reaction Ir(cod)(Cp)* → Ir(cyclo[CCHCHCHCH])(cod)* + H* on Ir(111) precovered with 1.2 (Cp) per nm², 1.61 nm² cell, cod: 1,5-cyclooctadiene | harmonic transition-state theory on r2SCAN+rVV10//rev-vdW-DF2 (remark: the same calculation in rev-vdW-DF2 missed its lab check on clean surfaces' barriers; any barrier to entering the layer is left out; may be too fast, as any rise to the separated fragments isn't counted) | log10 of the unblocked reaction probability per gas-surface encounter at 300 °C (no blocking by the layer): 0.0
reaction Ru(CH3)Cp(CO)2* → Ru(CH3)Cp(CO)* + CO* on Ru(0001) precovered with 6.3 CH3 per nm², supercell area of 1.59 nm² | harmonic transition-state theory on r2SCAN+rVV10//rev-vdW-DF2 (remark: the same calculation in rev-vdW-DF2 missed its lab check on clean surfaces' barriers; the layer rearranges into a higher form than its reference, and a lower one may exist; the search may have missed a lower arrangement of the layer; any barrier to entering the layer is left out; may be too fast, as any rise to the separated fragments isn't counted) | log10 of the unblocked reaction probability per gas-surface encounter at 300 °C (no blocking by the layer): 0.0
reaction Rh(MeCp)(chd)* → Rh(cyclo[CH2CHCHCHCHCH])(MeCp)* + H* on Rh(111) precovered with 7.6 CO per nm², 1.57 nm² cell, chd: 1,3-cyclohexadiene | harmonic transition-state theory on optB88-vdW//rev-vdW-DF2 (remark: the same calculation in rev-vdW-DF2 missed its lab check on clean surfaces' barriers; the barrier may be too high, as the path starts above the reactants' lowest state; any barrier to entering the layer is left out; may be too fast, as any rise to the separated fragments isn't counted) | log10 of the unblocked reaction probability per gas-surface encounter at 300 °C (no blocking by the layer): 0.0
CH₃CH₂I(ads) → C₂H₅(ads) + I(ads) on Mo(110) at a Cl precoverage of 8.9 nm⁻², supercell area of 1.12 nm² | harmonic transition-state theory on RPBE//rev-vdW-DF2 (remark: the barrier may be too high, as the path starts above the reactants' lowest state; the saddle is mainly another motion than the bond's breaking) | log10 of the unblocked reaction probability per gas-surface encounter at 300 °C (no blocking by the layer): -29.5